DFT results

K2LaReN4 (space group I-4) was studied in r²SCAN+SOC, where its electron effective mass m* equals 0.92 m_e.
Cs1 La1 Te2 (space group R-3m, #166) was studied in BEEF-vdW, where its electron effective mass m* equals 0.66 m_e.